Computed values

crystal & symmetry & method & remark & result \\
\hline
cubic antiperovskite Sr3SnO & - & vdW-DF2 & - & highest Gamma-point phonon wavenumber of the calculated cell 304.8 1/cm \\
Nb1 O4 Sb1 & #36 & DFT-r2SCAN & - & highest Gamma-point phonon wavenumber of the calculated cell 886.3 1/cm \\
Pb6Se2S3 & C2 & PET-OMat-S (machine-learned potential) & - & highest Gamma-point phonon wavenumber of the calculated cell 192.9 1/cm; mixing enthalpy with respect to C2/m Pb6S5 and C2/m Pb6Se5 7.440 meV atom⁻¹ \\
ZrTaO4F & P2221 & DFT-HSE06 & - & highest Gamma-point phonon wavenumber of the calculated cell 924.5 1/cm \\
Ge8 Si1 Sn1 & #8 & GFN1-xTB (tight binding) & - & highest Gamma-point phonon wavenumber of the calculated cell 305.1 1/cm; mixing enthalpy with respect to C2/m Ge4Si and C2/m Ge4Sn 2.620 meV atom⁻¹ \\
KLiTa2O6 & Fm-3m & DFT-r2SCAN & - & highest Gamma-point phonon wavenumber of the calculated cell 966.1 1/cm \\
SrIrFeGe2 & I-4m2 & MACE-MPA-0 (machine-learned potential) & - & highest Gamma-point phonon wavenumber of the calculated cell 218.7 1/cm \\
Br1 Fr2 I4 Li3 & #12 & DFT-PBEsol & - & highest Gamma-point phonon wavenumber of the calculated cell 316.5 1/cm; mixing enthalpy with respect to C2/m Fr2Li3I5 and C2/m Fr2Li3Br5 -6.863 meV atom⁻¹; directional harmonic mean hole mass ⟨1/mh*⟩⁻¹ 0.976 m0 \\
Ca2 Ir1 La2 & #123 & PET-OMAD-S (machine-learned potential) & - & highest Gamma-point phonon wavenumber of the calculated cell 214.7 1/cm \\
Cs1 Ir3 Rb2 S6 & #8 & DFT-HSE06 & - & highest Gamma-point phonon wavenumber of the calculated cell 374.0 1/cm; mixing enthalpy with respect to R3m CsIrS2 and R3m RbIrS2 3.247 meV atom⁻¹ \\
B1 Ga3 N4 & #215 & BEEF-vdW & - & highest Gamma-point phonon wavenumber of the calculated cell 709.2 1/cm; mixing enthalpy with respect to F-43m GaN and F-43m BN 209.8 meV atom⁻¹ \\
Hf2 O6 Sn1 & #162 & DFT-HSE06 & - & highest Gamma-point phonon wavenumber of the calculated cell 727.5 1/cm \\
Cl2 F4 K1 Rb1 Ti1 & #8 & r²SCAN+D3(BJ)-ATM & - & highest Gamma-point phonon wavenumber of the calculated cell 599.3 1/cm \\
As1 F8 P1 Tl2 & #5 & PET-MAD-S 1.6 (machine-learned potential) & - & highest Gamma-point phonon wavenumber of the calculated cell 757.7 1/cm \\
K3RbSeTe & R3m & DFT-r2SCAN & - & highest Gamma-point phonon wavenumber of the calculated cell 125.5 1/cm; mixing enthalpy with respect to R-3m Rb4SeTe and R-3m K4SeTe 0.646 meV atom⁻¹ \\
Hg4 Se3 Te1 & #38 & DFT-r2SCAN & - & highest Gamma-point phonon wavenumber of the calculated cell 166.3 1/cm \\
S1 Se1 Te1 Zn3 & #44 & DFT-HSE06 & - & highest Gamma-point phonon wavenumber of the calculated cell 279.5 1/cm \\
Cs2Na2PoTe & Imma & DFT-HSE06 & - & highest Gamma-point phonon wavenumber of the calculated cell 171.0 1/cm; mixing enthalpy with respect to P4/nmm CsNaPo and P4/nmm CsNaTe 1.454 meV atom⁻¹ \\
IrPt2Al2 & C2/m & MACE-MPA-0 (machine-learned potential) & - & highest Gamma-point phonon wavenumber of the calculated cell 369.6 1/cm \\
Ge1 Sn3 Te4 & #160 & DFT-r2SCAN & - & highest Gamma-point phonon wavenumber of the calculated cell 142.6 1/cm; mixing enthalpy with respect to R3m GeTe and R3m SnTe 10.29 meV atom⁻¹ \\
Cl2 S1 Se1 Y2 & #25 & r²SCAN+D3(BJ) & - & highest Gamma-point phonon wavenumber of the calculated cell 279.7 1/cm; mixing enthalpy with respect to Pmmn YSCl and Pmmn YSeCl 10.04 meV atom⁻¹ \\
Mg3 S2 Se2 Te2 Zn3 & #5 & DFT-HSE06 & - & highest Gamma-point phonon wavenumber of the calculated cell 320.6 1/cm; mixing enthalpy with respect to Imm2 Mg3SSeTe and Imm2 Zn3SSeTe -13.74 meV atom⁻¹ \\
C3 Pb2 Si1 & #156 & DFT-HSE06 & - & highest Gamma-point phonon wavenumber of the calculated cell 921.9 1/cm \\
Zn2SnTe2Se2 & P2 & DFT-r2SCAN & - & highest Gamma-point phonon wavenumber of the calculated cell 214.8 1/cm; mixing enthalpy with respect to P-42m Zn2SnSe4 and P-42m Zn2SnTe4 17.38 meV atom⁻¹ \\
InAl2As2Sb & Imm2 & N12 & - & highest Gamma-point phonon wavenumber of the calculated cell 352.3 1/cm \\
Cu4TiTe4 & I-42m & DFT-r2SCAN & - & highest Gamma-point phonon wavenumber of the calculated cell 280.9 1/cm \\
Ag1 Cs1 Se2 Zn1 & #119 & PET-MAD-S 1.6 (machine-learned potential) & - & highest Gamma-point phonon wavenumber of the calculated cell 176.2 1/cm \\
Se2 Zr1 & #36 & r²SCAN+D3(BJ) & - & highest Gamma-point phonon wavenumber of the calculated cell 264.4 1/cm \\
C2 Co1 Lu1 & #38 & MACE-MPA-0 (machine-learned potential) & - & highest Gamma-point phonon wavenumber of the calculated cell 1283 1/cm \\
Al2 As3 In4 N1 Sb2 & #6 & DFT-r2SCAN & - & highest Gamma-point phonon wavenumber of the calculated cell 491.1 1/cm; mixing enthalpy with respect to Pm In4Al2NSb5 and Pm In4Al2NAs5 20.71 meV atom⁻¹ \\
Mg4 N6 Nb1 Ta1 & #5 & DFT-HSE06 & - & highest Gamma-point phonon wavenumber of the calculated cell 823.8 1/cm; mixing enthalpy with respect to C2/c Mg2TaN3 and C2/c Mg2NbN3 0.138 meV atom⁻¹ \\
Co2 Mo1 Ti3 & #123 & DFT-HSE06 & doubtful: the k-mesh, or the interpolation on it, may be too coarse & highest Gamma-point phonon wavenumber of the calculated cell 307.7 1/cm \\